DFT results

crystal, symmetry, system, functional, remark, result
TiHfO, "P3m1, #156", -, PBEsol, without LO-TO splitting, highest optical phonon frequency at Γ 454 cm^-1
Rh2CoAl3, P4/mmm, -, LDA, -, magnetic moment per atom 0.00 Bohr magnetons per atom
MgCdSTe, "Pmm2, #25", biaxially strained by -0.75% in the (100) plane, r2SCAN, -, total (electronic + ionic) dielectric constant 8.5
Al₈Ni₃Co, "Pm3̄m, #221", -, PET-OMat-S (machine-learned potential), -, ΔE_f -0.41 eV atom⁻¹
Pb₂S₃, "R3̄m, #166", -, LDA, -, DOS near E_F (about ±0.2 eV) 0.437 states/eV per atom
BiSn₂Ca, "P4/mmm, #123", -, r2SCAN, doubtful, mean carrier speed at the Fermi energy 7.396 10⁵ m/s
AlCuRu, "Fmmm, #69", -, BLYP, -, DOS near E_F (about ±0.2 eV) 0.745 states/eV per atom
AlHf₂Si₂, "Immm, #71", -, HSE03, -, calculated E_gap 0.00 eV